Calculations on GeSb2S2Te2 in R3m (+3% biaxial strain in the (0001) plane) with rev-vdW-DF2 yield a strain normal to the (0001) plane of -3.271 %.

Calculations on ScInGaAlO6 in R3, rhombohedral (+1.5% biaxial strain parallel to (0001)) with PBEsol yield a strain normal to the (0001) plane of -1.252 %.

With PBEsol, we obtain for NbW2CN2 in P-6m2 (-0.8% biaxial strain in the (0001) plane) a strain normal to the (0001) plane of 0.387 %.

Calculations on Zn8S5Se3 in P3m1, trigonal (+2% biaxial strain parallel to (0001)) with r2SCAN yield a strain normal to the (0001) plane of -1.166 %.

With PBEsol, we obtain for Ti2SiPb in P-6m2, hexagonal (-0.5% biaxial strain parallel to (0001)) a strain normal to the (0001) plane of 0.475 %.

Calculations on ScInAlN3 in P3m1, trigonal (+1% biaxial strain parallel to (0001)) with PBEsol yield a strain normal to the (0001) plane of -0.454 %.

Calculations on Eu2GaAl3 in R-3m, rhombohedral (-0.75% biaxial strain parallel to (0001)) with PBEsol yield a strain normal to the (0001) plane of 0.387 %.

Calculations on geikielite (MgTiO3) (+2% biaxial strain parallel to (0001)) with PBE yield a strain normal to the (0001) plane of -1.212 %.

With PBEsol, we obtain for HfNb4C2N3 in R3m (-0.8% biaxial strain in the (0001) plane) a strain normal to the (0001) plane of 0.715 %.

Calculations on CdZn2S2Se in P3m1 (-1.2% biaxial strain in the (0001) plane) with PBEsol yield a strain normal to the (0001) plane of 0.824 %.

With PBE, we obtain for wurtzite MgTe (+0.75% biaxial strain parallel to (0001)) a strain normal to the (0001) plane of -0.612 %.

With PBEsol, we obtain for Ge3Si3N8 in P-6, hexagonal (-3% biaxial strain parallel to (0001)) a strain normal to the (0001) plane of 1.456 %.